Simulation summary

We ran DFT-PBEsol on ZrNi5 (C2/m, #12) and found that its volume is 12 Å³/atom. We ran DFT-PBEsol on MgHf2Ni9 (P4/mmm, #123) (+1.6% (001) biaxial strain) and found that its volume is 12 Å³/atom. As measured, unstrained FeCo2Ga (Fm-3m) has a saturation moment per atom of 1.3 μB (low temperature compared to Tc, SQUID magnetometry). When FeCo2Ga (Fm-3m) (+1.6% biaxial strain in the (001) plane, other dimensions held) is calculated with DFT-r2SCAN, the net moment is 1.3 μB/atom. We ran DFT-PBEsol on Ba2MgAgAl4 (C2/m, #12) (+0.8% uniaxial deformation along [010]) and found that its volume is 27 Å³/atom.